{"compound": "Ti_Rh at the RhAl(110)/α-quartz SiO₂(0001) coincidence interface with O-terminated SiO₂", "system": "most favorable segregation site, 1 solute per 1.25 nm², supercell with 10:6 surface cells, rotation angle 0°, in-plane strains in SiO₂ of 0.9% and -1.1%", "method": "r2SCAN", "remark": "an idealized interface, with no sites tried inside the SiO2; the partner has distorted", "distance between the titanium solute and its closest oxygen neighbor [Å]": 2.29, "distance between the titanium solute and its closest rhodium neighbor [Å]": 2.57, "distance between the titanium solute and its closest aluminum neighbor [Å]": 2.92, "net Bader charge of the Ti solute [e]": 1.55, "Hirshfeld-projected local moment on the Ti impurity atom [μ_B]": 0.00, "atomic volume of the Ti solute (Voronoi) [Å^3]": 15.6}